{"compound": "regular As-As bond near the Al₂O₃/As-terminated In₀.₅Ga₀.₅As(001) interface", "system": "1.2 Å into the In0.5Ga0.5As from interface 1, the upper As-terminated (001) face of In0.5Ga0.5As against Al2O3, at a site bonded to 1 As + 1 Ga + 1 In", "method": "TASK", "remark": "one site in one model; one charge is only metastable; the same calculation in HSE06 missed its lab check", "transition level above valence band of In0.5Ga0.5As (+2/+1) [eV]": -0.32, "transition level above valence band of In0.5Ga0.5As (+1/0) [eV]": -0.20}
{"compound": "wet-etch step in which H₃PO₄ in water breaks the Ge-O bond of GeF₃-OSiH₃ (cluster model of the oxide formed on SiGe)", "system": "3 further explicit waters, etchant at 1 mol/L, associative path", "method": "r2SCAN-D4/SMD//B3LYP-D4", "remark": "this method missed its lab check; the change with temperature is unreliable", "log10 of the Eyring rate per bond in s⁻¹ (80 °C, 1 mol/L of etchant)": 5.0, "log10 of the Eyring rate per bond in s⁻¹ (160 °C, 1 mol/L of etchant)": 6.0}
{"compound": "fragmentation of adsorbed CH₃NCH into CH₃N and CH adspecies on Al-terminated Al₃Ta(110)", "method": "rev-vdW-DF2", "C-N distance in the transition state (breaking bond) [Å]": 2.05, "magnitude of the transition state's imaginary frequency (rigid slab) [cm-1]": 365, "net Bader charge on the adsorbate in the transition state [e]": -2.36, "zero-point correction to the forward barrier [eV]": -0.10}
{"compound": "the gas-phase reaction Al(tBu)3 + HF → Al(tBu)2F + isobutane", "method": "ωB97M(2)//PBE0-D3(BJ)", "reaction enthalpy at 298 K [kJ/mol]": -222.2}